Simulation summary

Formula, Case, Functional, Remark, Result
gaseous SnCl3(StBu), name: (tert-butanethiolato)trichlorotin, ωB97M-V//ωB97X-D3(BJ), not checked against measurements, IE_v 9.55 eV; AIE 9.11 eV; vertical electron affinity 0.76 eV; adiabatic electron affinity 2.02 eV; vertical detachment energy (VDE) of the anion 3.35 eV
gaseous MnOF, name: fluorooxomanganese, r²SCAN-D4//ωB97X-D3(BJ), not checked against measurements, IE_v 10.31 eV; AIE 9.91 eV; vertical electron affinity 2.20 eV; adiabatic electron affinity 2.34 eV; vertical detachment energy (VDE) of the anion 2.47 eV
gaseous GeMe3I, name: iodotrimethylgermane, CCSD(T)//ωB97X-D3(BJ), not checked against measurements, IE_v 9.03 eV; AIE 8.72 eV; adiabatic electron affinity (anion is a weakly bound complex of fragments) 0.16 eV
gaseous P(OH), name: hydroxophosphorus, B2GP-PLYP-D3(BJ)//ωB97X-D3(BJ), not checked against measurements, IE_v 8.61 eV; AIE 8.40 eV; vertical electron affinity 0.37 eV; adiabatic electron affinity 0.50 eV; vertical detachment energy (VDE) of the anion 0.62 eV
gaseous EtCpH, name: 1-ethylcyclopentadiene, CCSD(T)//ωB97X-D3(BJ), -, IE_v 8.29 eV; AIE 8.05 eV
gaseous V(OiPr), name: isopropoxovanadium, B2GP-PLYP-D3(BJ)//ωB97X-D3(BJ), not checked against measurements, IE_v 6.46 eV; AIE 6.21 eV; vertical electron affinity 0.60 eV; adiabatic electron affinity 0.72 eV; vertical detachment energy (VDE) of the anion 0.75 eV
gaseous GaH2(OH2), name: aquadihydridogallium, ωB97M-V//ωB97X-D3(BJ), not checked against measurements, IE_v 7.05 eV; AIE 5.75 eV; vertical electron affinity 0.15 eV; adiabatic electron affinity (anion is a weakly bound complex of fragments) 1.33 eV; E(neutral) − E(anion) at the optimised anion geometry (weakly bound fragments) 2.13 eV
gaseous SiMe3(NMe2), name: (dimethylamino)trimethylsilane (DMATMS), r²SCAN-D4//ωB97X-D3(BJ), not checked against measurements, IE_v 7.72 eV; AIE 7.24 eV
gaseous GeH2(C2H4), name: (ethylene)dihydridogermanium, r²SCAN-D4//ωB97X-D3(BJ), not checked against measurements, IE_v 8.36 eV; AIE 7.77 eV; adiabatic electron affinity EA_ad (anion undergoes rearrangement) 0.57 eV; vertical detachment energy (VDE) of the structurally rearranged anion 1.27 eV
gaseous NI, name: nitrogen monoiodide, PBE0-D3(BJ)//ωB97X-D3(BJ), not checked against measurements, IE_v 9.94 eV; AIE 9.90 eV; vertical electron affinity 0.98 eV; adiabatic electron affinity (anion is a weakly bound complex of fragments) 1.33 eV; E(neutral) − E(anion) at the optimised anion geometry (weakly bound fragments) 2.96 eV
gaseous BaF, name: barium monofluoride, PBE0-D3(BJ)//ωB97X-D3(BJ), not checked against measurements, IE_v 4.84 eV; AIE 4.79 eV; vertical electron affinity 0.73 eV; adiabatic electron affinity 0.74 eV; vertical detachment energy (VDE) of the anion 0.77 eV
gaseous MoEtCl3, name: trichloro(ethyl)molybdenum, r²SCAN-D4//ωB97X-D3(BJ), not checked against measurements, IE_v 8.19 eV; adiabatic IE with rearrangement upon ionization 7.97 eV; vertical electron affinity 1.33 eV; adiabatic electron affinity 2.08 eV; vertical detachment energy (VDE) of the anion 2.70 eV
gaseous BCl3(OMe2), name: trichloro(dimethyl ether)boron, ωB97M-V//ωB97X-D3(BJ), not checked against measurements, IE_v 10.38 eV; AIE 9.84 eV; adiabatic electron affinity (anion is a weakly bound complex of fragments) 1.72 eV
gaseous Rh(allyl)3, name: tris(allyl)rhodium, B2GP-PLYP-D3(BJ)//ωB97X-D3(BJ), not checked against measurements; spin-contaminated, IE_v 7.92 eV
gaseous ZrCl3I, name: trichloroiodozirconium, B2GP-PLYP-D3(BJ)//ωB97X-D3(BJ), -, IE_v 10.16 eV
gaseous PH2(OtBu), name: (tert-butoxy)phosphine, r²SCAN-D4//ωB97X-D3(BJ), not checked against measurements, IE_v 9.17 eV; AIE 8.12 eV
gaseous WCl5(OH2), name: aquapentachlorotungsten, r²SCAN-D4//ωB97X-D3(BJ), not checked against measurements, IE_v 8.08 eV; vertical electron affinity 2.74 eV; adiabatic electron affinity 3.09 eV; vertical detachment energy (VDE) of the anion 3.29 eV
gaseous WOCl, name: chlorooxotungsten, CCSD(T)//ωB97X-D3(BJ), not checked against measurements, IE_v 9.09 eV; AIE 8.52 eV; vertical electron affinity 1.79 eV
gaseous HfF4(NMe3), name: tetrafluoro(trimethylamine)hafnium, PBE0-D3(BJ)//ωB97X-D3(BJ), not checked against measurements, IE_v 10.59 eV; IE_ad (cation made up of loosely associated fragments) 8.49 eV
gaseous GaS, name: gallium monosulfide, B2GP-PLYP-D3(BJ)//ωB97X-D3(BJ), not checked against measurements, IE_v 9.30 eV; AIE 8.86 eV; vertical electron affinity 2.66 eV; vertical detachment energy (VDE) of the anion 2.71 eV
gaseous Rh(MeCp)(C2H4)2, name: bis(ethylene)(methylcyclopentadienyl)rhodium, r²SCAN-D4//ωB97X-D3(BJ), not checked against measurements, IE_v 7.17 eV; AIE 6.69 eV
gaseous CH2=CMeCOOMe, name: methyl methacrylate, CCSD(T)//ωB97X-D3(BJ), -, IE_v 10.18 eV; AIE 9.62 eV
gaseous (SiH3)2O, name: disiloxane, ωB97M-V//ωB97X-D3(BJ), not checked against measurements, IE_v 11.13 eV; AIE 10.62 eV
gaseous MgH2, name: magnesium dihydride, B2GP-PLYP-D3(BJ)//ωB97X-D3(BJ), not checked against measurements, IE_v 9.67 eV; IE_ad (cation made up of loosely associated fragments) 7.25 eV